DFT results

FrZnNiF₆ in Imma; r²SCAN+U; distance to the next valence band of its spin 0.00 eV